* Y-doped rocksalt Al0.83Sc0.17N with 16.7% of the cation sites substituted, zero pressure, one Al32Sc8Y8N48 SQS: PBEsol (remark: the same calculation in HSE06 missed its lab check) computed band gap (counting any defect levels) 1.10 eV
* monoclinic O2Zr (No. 14), C_i center, charge +3, spin 1/2, about C1 symmetry, nucleus: Zr with 7 O at 2.02 to 2.37 Å, 4.56 Å from the atom with the most spin: HSE06 (remark: this charge is never the stable one; the isotropic part lacks core polarization) axial ⁹¹Zr hyperfine coupling b (A∥ = a + 2b) -0.94 MHz
* the gas-phase protolysis SiHCl3 + (CH3)2NNH2 → SiCl3NHN(CH3)2 + H2: transition-state theory with Eckart tunneling on PW6B95-D3(BJ)//ωB97X-D3(BJ) (remark: the same calculation in ωB97M-V missed its lab check on rates) log10 of the rate constant in cm³ molecule⁻¹ s⁻¹ (100 °C, high-pressure limit) -35.3, log10 of the rate constant in cm³ molecule⁻¹ s⁻¹ (200 °C, high-pressure limit) -31.3, log10 of the rate constant in cm³ molecule⁻¹ s⁻¹ (300 °C, high-pressure limit) -28.6, log10 of the rate constant in cm³ molecule⁻¹ s⁻¹ (400 °C, high-pressure limit) -26.6
* reactant complex of the gas-phase abstraction Pt(MeCp)(CH3)3 + NH2 → Pt(cyclo[C(CH2)CHCHCHCH])(CH3)3 + NH3, 2S+1 = 2: ωB97M-V//ωB97X-D3(BJ) (remark: not checked against measurements) enthalpy at 298 K relative to the separated reactants -11.5 kJ/mol